Computed values

trigonal SnSi5Ge6 [#156]; r2SCAN; lattice parameter a: 3.976 Å; unit-cell parameter c: 19.74 Å
Li4Nb3Mn3Te2O16 [Cm]; r2SCAN (remark: not the ground state); lattice parameter a: 10.96 Å; cell parameter along the b axis: 6.024 Å; unit-cell parameter c: 10.46 Å
1T-titanium ditelluride; PBE+D3(BJ); lattice parameter a: 3.697 Å; unit-cell parameter c: 6.373 Å; vs measured: a = 3.764 Å (CdI2 type, X-ray diffraction)
Y4Ge3 [I-43d]; r2SCAN; lattice parameter a: 8.845 Å
Li4C2PN3 [Amm2]; PBEsol; lattice parameter a: 5.690 Å; cell parameter along the b axis: 5.631 Å; unit-cell parameter c: 8.967 Å; crystal density: 1.442 g/cm³; average nearest-neighbor distance ⟨d_NN⟩: 1.607 Å; mean nearest-neighbour (NN) separation for carbon: 1.229 Å
3C-silicon carbide; PBEsol; lattice parameter a: 4.357 Å; crystal density: 3.220 g/cm³; average nearest-neighbor distance ⟨d_NN⟩: 1.887 Å; average nearest-neighbor distance around C (CN = 4): 1.887 Å; vs measured: a = 4.359 Å (β (fcc)), density = 3.21 g/cm³ (β (3C), 293 K)
willemite-II Si3N4 [I-43d], C substituting for N, 6.25% C; PBE; lattice parameter a: 6.534 Å; average of the 3 shortest interatomic distances from the doping site: 1.834 Å; relative change in volume per atom: 1.199 %
monoclinic GeSi2N4 [#11], In-for-Ge substitution, site fraction 1/4; PBEsol; lattice parameter a: 7.798 Å; cell parameter along the b axis: 2.992 Å; unit-cell parameter c: 7.918 Å; average of the 4 shortest interatomic distances from the doping site: 2.021 Å; relative change in volume per atom: 3.582 %
rhombohedral ordered In1.5Al0.5O3 [#146]; PBE; lattice parameter a: 5.384 Å; unit-cell parameter c: 14.25 Å
HfZrO4 [Pmmn]; PBE; lattice parameter a: 3.605 Å; cell parameter along the b axis: 3.605 Å; unit-cell parameter c: 10.53 Å; crystal density: 8.104 g/cm³; average nearest-neighbor distance ⟨d_NN⟩: 2.069 Å; shortest interatomic distance: 2.065 Å
SnGeBr2I2 [P2/m]; rVV10; lattice parameter a: 6.636 Å; cell parameter along the b axis: 4.290 Å; unit-cell parameter c: 7.470 Å; crystal density: 4.725 g/cm³; average nearest-neighbor distance ⟨d_NN⟩: 2.976 Å; β (conventional cell): 91.35 degrees
triclinic ordered Ge2Sn0.5Si0.5N4 [#1]; PBE; lattice parameter a: 5.997 Å; cell parameter along the b axis: 6.000 Å; unit-cell parameter c: 6.002 Å
Fe3Ge2 [P-6m2], Al substituting for Fe (next to 6 Fe and 5 Ge), 16.7% Al; PBEsol; lattice parameter a: 3.949 Å; unit-cell parameter c: 4.985 Å; average of the 11 shortest interatomic distances from the doping site: 2.596 Å; relative change in volume per atom: 3.670 %
hexagonal ordered W0.25Mo0.75S0.5Te1.5 [#187], I-for-S substitution, site fraction 1/6; rev-vdW-DF2; lattice parameter a: 3.457 Å; unit-cell parameter c: 27.50 Å; average of the 3 shortest interatomic distances from the doping site: 2.822 Å; relative change in volume per atom: 1.811 %
rock-salt tin(II) telluride [#225]; PBEsol; lattice parameter a: 6.275 Å; crystal density: 6.622 g/cm³; average nearest-neighbor distance ⟨d_NN⟩: 3.137 Å; shortest interatomic distance: 3.137 Å; vs measured: a = 6.298 Å (cubic), density = 6.5 g/cm³
rhombohedral GST124 [#160], I-for-Te substitution (next to 3 Ge and 3 Sb), 6.25% I-doped; rev-vdW-DF2; lattice parameter a: 4.318 Å; unit-cell parameter c: 40.85 Å; average of the 6 shortest interatomic distances from the doping site: 3.242 Å; relative change in volume per atom: 0.768 %
trigonal ordered Ta0.5Nb0.5C [#164], Mo-for-Nb substitution, site fraction 1/8; PBE; lattice parameter a: 3.703 Å; unit-cell parameter c: 8.848 Å; average of the 5 shortest interatomic distances from the doping site: 2.147 Å; relative change in volume per atom: -0.519 %
tetragonal Au3Ag2Cu7 [#115]; PBEsol; lattice parameter a: 3.775 Å; unit-cell parameter c: 11.55 Å
InGaZnO4 [R3m], Cd substituting for Ga, 1 in 4; PBEsol; lattice parameter a: 3.358 Å; unit-cell parameter c: 25.80 Å; average of the 5 shortest interatomic distances from the doping site: 2.129 Å; relative change in volume per atom: 2.816 %
MgCd2Zn2S5 [R3m], Se substituting for S (site 2 of 5), 1 in 20; r2SCAN; lattice parameter a: 3.984 Å; unit-cell parameter c: 49.35 Å; average of the 4 shortest interatomic distances from the doping site: 2.495 Å; relative change in volume per atom: 0.733 %
trigonal hafnium ditelluride [#164], (0001) biaxial strain, ε_∥ = +1.2%; PBE+D3(BJ); lattice parameter a: 3.930 Å; unit-cell parameter c: 6.506 Å; vs measured: unstrained HfTe2 (hexagonal, P-3m1): a = 3.95, c = 6.66 Å
CdS [I4/mmm], under +3% of biaxial strain in the (001) plane; PBEsol; lattice parameter a: 3.937 Å; unit-cell parameter c: 5.290 Å
cubic LiNiCdIn [#216]; PBE; lattice parameter a: 6.384 Å; crystal density: 7.478 g/cm³; average nearest-neighbor distance ⟨d_NN⟩: 2.764 Å; shortest interatomic distance: 2.764 Å
Lu3InN4 [C2/m]; PBEsol; lattice parameter a: 10.97 Å; cell parameter along the b axis: 3.334 Å; unit-cell parameter c: 5.756 Å